DFT results

With PBEsol, we obtain for ZrAlC (P4/nmm) an out-of-plane (c-axis) ρλ product of 15.31 10⁻¹⁶ Ω m². Calculations on MoGaB₄ (P6/mmm) with PBEsol yield an out-of-plane (c-axis) ρλ product of 9.354 10⁻¹⁶ Ω m². With r²SCAN, we obtain for Y3Mg2Al (P4/mmm) (on the lattice of Y3Ag2Al) an out-of-plane (c-axis) ρλ product of 19.36 10⁻¹⁶ Ω m². With PBEsol, we obtain for Pd₃In₂ (P3̄m1) an out-of-plane (c-axis) ρλ product of 11.72 10⁻¹⁶ Ω m². Calculations on PtAl4Ge (P4/mmm) with r²SCAN yield an out-of-plane (c-axis) ρλ product of 26.93 10⁻¹⁶ Ω m². Calculations on ZrNb₂Mo₃ (P4/mmm) (in the unit cell of TiNb₂Mo₃) with r²SCAN yield an out-of-plane (c-axis) ρλ product of 7.010 10⁻¹⁶ Ω m². Calculations on MgScSi2 (P4/mmm) (on the lattice of MgScGe2) with r²SCAN yield an out-of-plane (c-axis) ρλ product of 12.67 10⁻¹⁶ Ω m². With r²SCAN, we obtain for Ca₂PdIn (P4/mmm) an out-of-plane (c-axis) ρλ product of 10.59 10⁻¹⁶ Ω m². Calculations on SrScAg₂ (P4/mmm) with r²SCAN yield an out-of-plane (c-axis) ρλ product of 14.02 10⁻¹⁶ Ω m². Calculations on Rh2InSn (P4/mmm) with r²SCAN yield an out-of-plane (c-axis) ρλ product of 7.063 10⁻¹⁶ Ω m². Calculations on Au₂AgIn₂Sn (P4̄m2) with r²SCAN yield an out-of-plane (c-axis) ρλ product of 16.58 10⁻¹⁶ Ω m². Calculations on LaAgSb (I4₁md) with r²SCAN yield an out-of-plane (c-axis) ρλ product of 44.56 10⁻¹⁶ Ω m².